Osmium at the zinc position (Os_Zn) in wurtzite ZnO (charge +3, spin 1/2, about Cs symmetry, nucleus: O with 3 Zn at 1.97 to 2.00 Å and 1 Os at 2.07 Å, 2.07 Å from the atom with the most spin) was studied in HSE, where its ¹⁷O isotropic hyperfine coupling constant equals 2.51 MHz, its ¹⁷O dipolar hyperfine coupling T (A∥ = a_iso + 2T) equals -2.63 MHz, its ¹⁷O quadrupole coupling constant equals -2.41 MHz, its quadrupole asymmetry parameter equals 0.43, its net spin within the atom's Voronoi cell equals 0.014 electrons and its spin-up minus spin-down p occupation in the atom's PAW sphere equals 0.001 electrons. F on O's site next to Ta on Hf's site in HfZrO4 (Pc) (polar orthorhombic phase, Hf and Zr in alternate (001) planes, charge -1, spin 1/2, on the O site with 2 Hf and 2 Zr at a mean 2.19 Å, about C1 symmetry, nucleus: O with 2 Zr at 2.04 to 2.21 Å and 1 Hf at 2.11 Å, 3.56 Å from the atom with the most spin) was studied in DD-PBE0 on HSE06 geometries (remark: this charge is never the stable one), where its ¹⁷O isotropic hyperfine coupling constant equals -9.01 MHz, its ¹⁷O dipolar hyperfine coupling T (A∥ = a_iso + 2T) equals -2.79 MHz, its ¹⁷O quadrupole coupling constant equals 1.32 MHz and its net spin within the atom's Voronoi cell equals 0.037 electrons. Within PBEsol on HSE06 geometries, F on O's site next to Zr on Hf's site in HfO2 (Pca21) (charge 0, spin 1/2, on the O site with 3 Hf at a mean 2.10 Å, about C1 symmetry, nucleus: O with 3 Hf at 2.13 to 2.18 Å and 1 Zr at 2.19 Å, 2.19 Å from the atom with the most spin) (remark: the electron may be partly the host's own) is found to have a ¹⁷O isotropic hyperfine coupling constant of -0.56 MHz, a ¹⁷O dipolar hyperfine coupling T (A∥ = a_iso + 2T) of -6.01 MHz, a ¹⁷O quadrupole coupling constant of 0.66 MHz and a net spin within the atom's Voronoi cell of 0.076 electrons. Within DD-PBE0 on HSE06 geometries, the lanthanum–magnesium complex (La_Al–Mg_Al) in α-Al2O3 (R-3c) (charge 0, spin 1/2, about C1 symmetry, nucleus: O with 2 Al at 1.87 to 1.92 Å, 1 Mg at 2.00 Å, 1 O at 2.12 Å and 1 La at 2.18 Å, 2.12 Å from the atom with the most spin) is found to have a ¹⁷O isotropic hyperfine coupling constant of -83.4 MHz, a ¹⁷O dipolar hyperfine coupling T (A∥ = a_iso + 2T) of -70.4 MHz, a ¹⁷O quadrupole coupling constant of -6.86 MHz and a net spin within the atom's Voronoi cell of 0.412 electrons. Vanadium at the titanium position in anatase (TiO2) (charge +2, spin 1/2, about C1 symmetry, nucleus: O with 2 Ti at 2.07 to 2.23 Å and 1 V at 2.09 Å, with the most spin) was studied in r²SCAN on HSE06 geometries (remark: a lower, rearranged state exists; in a test radical the isotropic part was over 25% off the all-electron value), where its ¹⁷O isotropic hyperfine coupling constant equals -99.6 MHz and its ¹⁷O dipolar hyperfine coupling T (A∥ = a_iso + 2T) equals -122 MHz. Within PBEsol on HSE06 geometries, Nb on Zr's site in monoclinic ZrO2 (P21/c) (charge 0, spin 1/2, about C1 symmetry, nucleus: O with 1 Nb at 2.05 Å and 2 Zr at 2.05 to 2.17 Å, 2.05 Å from the atom with the most spin) is found to have a ¹⁷O isotropic hyperfine coupling constant of 3.65 MHz, a ¹⁷O dipolar hyperfine coupling T (A∥ = a_iso + 2T) of -3.02 MHz, a ¹⁷O quadrupole coupling constant of -1.18 MHz and a net spin within the atom's Voronoi cell of 0.031 electrons. Within r²SCAN on HSE06 geometries, Ir on Ga's site in β-Ga2O3 (C2/m) (charge +2, spin 1, on the Ga site with 6 O at a mean 2.00 Å, about Cs symmetry, nucleus: O with 1 Ir at 1.91 Å and 2 Ga at 1.92 Å, 1.91 Å from the atom with the most spin) (remark: in a test radical the isotropic part was over 25% off the all-electron value) is found to have a ¹⁷O isotropic hyperfine coupling constant of -16.0 MHz and a ¹⁷O dipolar hyperfine coupling T (A∥ = a_iso + 2T) of -12.0 MHz. Within HSE, the gallium–vacancy complex (Ga_Mg–V_Mg) in rock salt MgO (charge 0, spin 1/2, about Cs symmetry, nucleus: O with 6 Mg at 2.08 to 2.15 Å, 2.95 Å from the atom with the most spin) (remark: HSE06, which gave the structure, may spread the hole too far) is found to have a ¹⁷O isotropic hyperfine coupling constant of -1.59 MHz, a ¹⁷O dipolar hyperfine coupling T (A∥ = a_iso + 2T) of -4.14 MHz, a ¹⁷O quadrupole coupling constant of -0.62 MHz, a quadrupole asymmetry parameter of 0.66, a net spin within the atom's Voronoi cell of 0.022 electrons and a spin-up minus spin-down p occupation in the atom's PAW sphere of 0.020 electrons.